First-principles data

formula  space group  functional  remark  result
Mo₄CoGaSe₅S₃  Cm  PET-OMat-S (machine-learned potential)  -  polycrystalline shear modulus in the Voigt-Reuss-Hill approximation 36.69 GPa; aggregate Young's modulus Y (VRH) 98.55 GPa; highest phonon frequency at q = 0 for the cell used in the calculation 514.6 cm-1; mixing energy relative to Mo₄CoGaS₈ and Mo₄CoGaSe₈ in the F4̄3m structure 39.98 meV per atom; Poisson's ratio from the Hill-averaged bulk and shear moduli 0.343; aggregate compressional wave velocity V_P 4.990 km/s
Mg₉InGa₂  P4/mmm  PET-MAD-S 1.6 (machine-learned potential)  -  polycrystalline shear modulus in the Voigt-Reuss-Hill approximation 25.94 GPa; aggregate Young's modulus Y (VRH) 64.50 GPa; elastic stiffness coefficient c11 68.78 GPa; elastic stiffness coefficient c12 28.43 GPa; elastic stiffness coefficient c13 27.66 GPa; elastic stiffness coefficient c33 71.92 GPa
La₂FeCo₃As₂N₂  Cm  MACE-MPA-0 (machine-learned potential)  -  polycrystalline shear modulus in the Voigt-Reuss-Hill approximation 58.46 GPa; aggregate Young's modulus Y (VRH) 150.0 GPa; highest phonon frequency at q = 0 for the cell used in the calculation 520.5 cm-1; mixing energy relative to LaCo₂AsN and LaFe₂AsN in the Cmcm structure -1.287 meV per atom; Poisson's ratio from the Hill-averaged bulk and shear moduli 0.283; aggregate compressional wave velocity V_P 4.903 km/s
CdSnAsSb  Cc  PET-MAD-S 1.6+D3(BJ) (machine-learned potential)  -  polycrystalline shear modulus in the Voigt-Reuss-Hill approximation 20.02 GPa; aggregate Young's modulus Y (VRH) 52.88 GPa; Poisson's ratio from the Hill-averaged bulk and shear moduli 0.321; aggregate compressional wave velocity V_P 3.634 km/s; polycrystalline transverse sound velocity 1.867 km/s; Debye temperature from elastic constants 198.3 K
Sr4Cu3NiGe2Si2  Fmm2  MACE-MPA-0 (machine-learned potential)  -  polycrystalline shear modulus in the Voigt-Reuss-Hill approximation 25.61 GPa; aggregate Young's modulus Y (VRH) 62.55 GPa; highest phonon frequency at q = 0 for the cell used in the calculation 239.2 cm-1; Poisson's ratio from the Hill-averaged bulk and shear moduli 0.221; aggregate compressional wave velocity V_P 3.813 km/s; polycrystalline transverse sound velocity 2.281 km/s
Pb₃SSe₂  P2₁/m  PET-OMAD-S (machine-learned potential)  -  polycrystalline shear modulus in the Voigt-Reuss-Hill approximation 23.31 GPa; aggregate Young's modulus Y (VRH) 60.37 GPa; Poisson's ratio from the Hill-averaged bulk and shear moduli 0.295; aggregate compressional wave velocity V_P 3.132 km/s; polycrystalline transverse sound velocity 1.690 km/s; Debye temperature from elastic constants 186.0 K
ordered Zn₀.₅Hg₀.₅Se  Cm  PBEsol  -  polycrystalline shear modulus in the Voigt-Reuss-Hill approximation 20.07 GPa; aggregate Young's modulus Y (VRH) 53.92 GPa; highest phonon frequency at q = 0 for the cell used in the calculation 215.2 cm-1; Poisson's ratio from the Hill-averaged bulk and shear moduli 0.344; aggregate compressional wave velocity V_P 3.490 km/s; polycrystalline transverse sound velocity 1.704 km/s
V₂WB₆  P6/mmm  PBEsol  -  polycrystalline shear modulus in the Voigt-Reuss-Hill approximation 213.3 GPa; aggregate Young's modulus Y (VRH) 522.0 GPa; elastic stiffness coefficient c11 655.0 GPa; elastic stiffness coefficient c12 148.5 GPa; elastic stiffness coefficient c13 190.4 GPa; elastic stiffness coefficient c33 481.6 GPa
Ca₂IrZn₆  P3̄m1  PET-OMat-S (machine-learned potential)  -  polycrystalline shear modulus in the Voigt-Reuss-Hill approximation 22.88 GPa; aggregate Young's modulus Y (VRH) 61.35 GPa; elastic stiffness coefficient c11 97.31 GPa; elastic stiffness coefficient c12 35.81 GPa; elastic stiffness coefficient c13 55.83 GPa; elastic stiffness coefficient c33 90.34 GPa
Fe₂Co₃Ge  P3̄m1  PET-OMat-S (machine-learned potential)  -  polycrystalline shear modulus in the Voigt-Reuss-Hill approximation 72.35 GPa; aggregate Young's modulus Y (VRH) 189.9 GPa; elastic stiffness coefficient c11 293.4 GPa; elastic stiffness coefficient c12 115.5 GPa; elastic stiffness coefficient c13 97.97 GPa; elastic stiffness coefficient c33 309.4 GPa
Sc2BiSbS4  C2  PET-OMAD-S (machine-learned potential)  -  polycrystalline shear modulus in the Voigt-Reuss-Hill approximation 17.88 GPa; aggregate Young's modulus Y (VRH) 48.99 GPa; highest phonon frequency at q = 0 for the cell used in the calculation 352.2 cm-1; Poisson's ratio from the Hill-averaged bulk and shear moduli 0.370; aggregate compressional wave velocity V_P 4.217 km/s; polycrystalline transverse sound velocity 1.915 km/s
VSnS₄  P2₁/c  r²SCAN  doubtful  polycrystalline shear modulus in the Voigt-Reuss-Hill approximation 40.76 GPa; aggregate Young's modulus Y (VRH) 102.5 GPa; Poisson's ratio from the Hill-averaged bulk and shear moduli 0.258; aggregate compressional wave velocity V_P 5.459 km/s; polycrystalline transverse sound velocity 3.118 km/s; Debye temperature from elastic constants 382.2 K
Ag₃AuSn₂S₄Te₂  P1  PET-OMAD-S+D3(BJ) (machine-learned potential)  -  polycrystalline shear modulus in the Voigt-Reuss-Hill approximation 9.74 GPa; aggregate Young's modulus Y (VRH) 26.73 GPa; highest phonon frequency at q = 0 for the cell used in the calculation 366.9 cm-1; Poisson's ratio from the Hill-averaged bulk and shear moduli 0.372; aggregate compressional wave velocity V_P 2.725 km/s; polycrystalline transverse sound velocity 1.229 km/s
Lu2HfIn5  Cmmm  PET-OMAD-S (machine-learned potential)  -  polycrystalline shear modulus in the Voigt-Reuss-Hill approximation 29.76 GPa; aggregate Young's modulus Y (VRH) 78.33 GPa; highest phonon frequency at q = 0 for the cell used in the calculation 150.2 cm-1; mixing energy relative to Lu₃In₅ and Hf₃In₅ in the Cmmm structure 22.03 meV per atom; Poisson's ratio from the Hill-averaged bulk and shear moduli 0.316; aggregate compressional wave velocity V_P 3.321 km/s
Ta₂MoN₃  P6̄m2  PET-OMat-S (machine-learned potential)  -  polycrystalline shear modulus in the Voigt-Reuss-Hill approximation 194.8 GPa; aggregate Young's modulus Y (VRH) 492.4 GPa; elastic stiffness coefficient c11 610.0 GPa; elastic stiffness coefficient c12 201.2 GPa; elastic stiffness coefficient c13 203.0 GPa; elastic stiffness coefficient c33 705.5 GPa
LaAuAsH  P3m1  PBEsol  -  polycrystalline shear modulus in the Voigt-Reuss-Hill approximation 48.54 GPa; aggregate Young's modulus Y (VRH) 123.2 GPa; elastic stiffness coefficient c11 189.1 GPa; elastic stiffness coefficient c12 67.84 GPa; elastic stiffness coefficient c13 54.72 GPa; elastic stiffness coefficient c33 105.8 GPa